DFT results

Compound & Symmetry & Method & Result \\
\hline
AcI2Br & Cmcm & r²SCAN+rVV10 & 6d-projected electron count per Ac site in the occupied bands 1.8; 5f-projected electron count per Ac site in the occupied bands 0.5; band center ε_5f − E$_{VBM}$ of occupied Ac states -2.14 eV; 5p-projected electron count per I site in the occupied bands 5.2; band center ε_5p − E$_{VBM}$ of occupied I states -1.47 eV; 4p-projected electron count per Br site in the occupied bands 5.3 \\
sodium copper plutonium selenide Na$_{2}$Cu$_{2}$PuSe$_{4}$ & C2/m & DFT-r2SCAN & Drude plasma energy ħΩ_p 1.00 eV; root-mean-square Fermi velocity 1.23 ×10⁵ m/s; figure of merit ρ$_{0λ}$ 91.9 ×10⁻¹⁶ Ω m²; plasma frequency along the direction where it is lowest 0.21 eV; Drude plasma energy (maximum over directions) 1.69 eV; figure of merit ρλ along the optimal transport axis 35.0 ×10⁻¹⁶ Ω m² \\
calcium iron ruthenium silicide CaFeRuSi$_{2}$ & I$\bar{4}$m2 & DFT-r2SCAN & average net Bader charge per Ca atom 1.38 e; average net Bader charge per Fe atom 0.13 e; average net Bader charge per Ru atom -1.00 e; average net Bader charge per Si atom -0.26 e \\
Pb2SnS3 & Imm2 & r²SCAN+rVV10 & hole mass along the a-axis 0.12 mₑ; hole effective mass along b 0.13 mₑ; m$_{h}$* (∥ c) 0.14 mₑ \\
KNi$_{3}$AlSi$_{3}$O$_{10}$(OH)$_{2}$ & P1 & r²SCAN+U & Curie point temperature 14 K; T$_{MF}$ 41 K; Θ$_{CW}$ 41 K; spin-wave bandwidth 17 meV \\
Sr$_{3}$MnSi$_{2}$O$_{8}$ & P$\bar{3}$m1 & DFT-HSE06 & calculated electronic band gap 5.0 eV \\
SrPd2Al3 & Cmcm & DFT-r2SCAN & real part ε$_{1}$ of the complex permittivity for 633 nm light -1.2; imaginary permittivity ε″ at 633 nm 14 \\
Lu2WO6 & P2/c & DFT-r2SCAN & hole eff. mass (30° from c) 4.3 mₑ; hole effective mass along b 6.3 mₑ; hole eff. mass (30° from bc-plane normal) 24 mₑ \\
K$_{6}$OTe$_{2}$ & P$\bar{3}$m1 & r²SCAN+rVV10 & average Bader volume of K 23.2 Å3; average Bader volume of O 22.0 Å3; average Bader volume of Te 62.0 Å3 \\
Ga2SiF6 & Pnnm & DFT-r2SCAN & main component V$_{zz}$ of the EFG tensor at Ga -4.03 ×10²¹ V/m²; η of the EFG at Ga 0.04; abs(C$_{Q}$) for Ga 16.6 MHz; highest Ga NQR frequency 8.33 MHz; main component V$_{zz}$ of the EFG tensor at Si -0.139 ×10²¹ V/m²; η of the EFG at Si 0.84 \\
intermetallic BaAgSn$_{3}$ & I4mm & DFT-r2SCAN & N(E$_{F}$) with SOC 0.25 per eV per atom \\
Mn2O3Br & Pnma & r²SCAN+U & m$_{e}$* along c 1.6 mₑ; electron m* (∥ a) 1.6 mₑ; m$_{e}$* along b 4.6 mₑ \\